Within binary-encounter-Bethe (BEB) theory on Hartree-Fock orbitals with an ωB97M-V threshold, gaseous InMe2(dmp) (name: (3-dimethylaminopropyl)dimethylindium (DADI)) (remark: not checked against measurements) is found to have a peak total electron-impact ionization cross section of 25.4 Å² and an electron energy at the peak of the ionization cross section of 76 eV.
Within binary-encounter-Bethe (BEB) theory on Hartree-Fock orbitals with an ωB97M-V threshold, gaseous Se(tBu)Cl (name: (tert-butyl)chloroselenium) (remark: not checked against measurements) is found to have a peak total electron-impact ionization cross section of 17.6 Å² and an electron energy at the peak of the ionization cross section of 70 eV.
gaseous B(OH) (name: hydroxoboron) was studied in binary-encounter-Bethe (BEB) theory on Hartree-Fock orbitals with an ωB97M-V threshold (remark: not checked against measurements), where its peak total electron-impact ionization cross section equals 3.63 Å² and its electron energy at the peak of the ionization cross section equals 77 eV.
gaseous O2CH (name: the neutral radical of the formato ligand) was studied in binary-encounter-Bethe (BEB) theory on Hartree-Fock orbitals with an ωB97M-V threshold (remark: its ionization threshold is unsure), where its peak total electron-impact ionization cross section equals 4.33 Å².
gaseous ScI2 (name: scandium diiodide) was studied in binary-encounter-Bethe (BEB) theory on Hartree-Fock orbitals with an ωB97M-V threshold (remark: not checked against measurements; its ionization threshold is unsure; Hartree-Fock's electronic state may differ from DFT's; may be too high, from the shift of the highest orbital), where its peak total electron-impact ionization cross section equals 17.6 Å² and its electron energy at the peak of the ionization cross section equals 48 eV.
gaseous SnMe3(SiH3) (name: trimethyl(silyl)tin) was studied in binary-encounter-Bethe (BEB) theory on Hartree-Fock orbitals with an ωB97M-V threshold (remark: not checked against measurements), where its peak total electron-impact ionization cross section equals 17.4 Å² and its electron energy at the peak of the ionization cross section equals 64 eV.
gaseous Al(C5Me5)Me (name: methyl(pentamethylcyclopentadienyl)aluminium) was studied in binary-encounter-Bethe (BEB) theory on Hartree-Fock orbitals with an ωB97M-V threshold (remark: not checked against measurements), where its peak total electron-impact ionization cross section equals 30.3 Å² and its electron energy at the peak of the ionization cross section equals 70 eV.
gaseous Ru(PhEt)(C4H6) (name: (butadiene)(ethylbenzene)ruthenium) was studied in binary-encounter-Bethe (BEB) theory on Hartree-Fock orbitals with an ωB97M-V threshold (remark: not checked against measurements; Hartree-Fock's electronic state may differ from DFT's), where its peak total electron-impact ionization cross section equals 33.6 Å² and its electron energy at the peak of the ionization cross section equals 74 eV.
gaseous Hf(NCO)3 (name: tris(isocyanato)hafnium) was studied in binary-encounter-Bethe (BEB) theory on Hartree-Fock orbitals with an ωB97M-V threshold (remark: not checked against measurements; Hartree-Fock's electronic state may differ from DFT's), where its peak total electron-impact ionization cross section equals 15.5 Å² and its electron energy at the peak of the ionization cross section equals 91 eV.
gaseous InMe(SiMe3) (name: methyl(trimethylsilyl)indium) was studied in binary-encounter-Bethe (BEB) theory on Hartree-Fock orbitals with an ωB97M-V threshold (remark: not checked against measurements), where its peak total electron-impact ionization cross section equals 19.9 Å² and its electron energy at the peak of the ionization cross section equals 68 eV.
gaseous CrO2Br (name: bromodioxochromium) was studied in binary-encounter-Bethe (BEB) theory on Hartree-Fock orbitals with an ωB97M-V threshold (remark: not checked against measurements; its ionization threshold is unsure; Hartree-Fock's electronic state may differ from DFT's), where its peak total electron-impact ionization cross section equals 8.69 Å² and its electron energy at the peak of the ionization cross section equals 83 eV.
Within binary-encounter-Bethe (BEB) theory on Hartree-Fock orbitals with an ωB97M-V threshold, gaseous Zn(OH)2 (name: dihydroxozinc) (remark: not checked against measurements) is found to have a peak total electron-impact ionization cross section of 6.49 Å² and an electron energy at the peak of the ionization cross section of 100 eV.
gaseous SbH2(SMe) (name: dihydrido(methanethiolato)antimony) was studied in binary-encounter-Bethe (BEB) theory on Hartree-Fock orbitals with an ωB97M-V threshold (remark: not checked against measurements), where its peak total electron-impact ionization cross section equals 12.3 Å² and its electron energy at the peak of the ionization cross section equals 60 eV.
Within binary-encounter-Bethe (BEB) theory on Hartree-Fock orbitals with an ωB97M-V threshold, gaseous SnH3(CF3) (name: trihydrido(trifluoromethyl)tin) (remark: not checked against measurements) is found to have a peak total electron-impact ionization cross section of 8.60 Å² and an electron energy at the peak of the ionization cross section of 90 eV.
Within binary-encounter-Bethe (BEB) theory on Hartree-Fock orbitals with an ωB97M-V threshold, gaseous CuCl(C2Me2) (name: (2-butyne)chlorocopper) (remark: not checked against measurements; its ionization threshold is unsure; Hartree-Fock's electronic state may differ from DFT's) is found to have a peak total electron-impact ionization cross section of 14.9 Å² and an electron energy at the peak of the ionization cross section of 84 eV.
Within binary-encounter-Bethe (BEB) theory on Hartree-Fock orbitals with an ωB97M-V threshold, gaseous Ni(CNMe) (name: (methyl isocyanide)nickel) (remark: not checked against measurements; its ionization threshold is unsure; Hartree-Fock's electronic state may differ from DFT's) is found to have a peak total electron-impact ionization cross section of 9.04 Å² and an electron energy at the peak of the ionization cross section of 94 eV.